Within rev-vdW-DF2, IrH(PF₃)₄* → Ir(PF₃)₄* + H* on Ir(111) precovered with 5.0 P/nm² (A = 1.61 nm²) is found to have an Ir-H bond length in the transition state (breaking bond) of 2.50 angstrom, an absolute value of the transition-state imaginary frequency, frozen slab of 732 cm^-1, a q_Bader(ads) at the TS of -0.48 e and a ZPE(TS) − ZPE(reactant state) of -0.09 eV.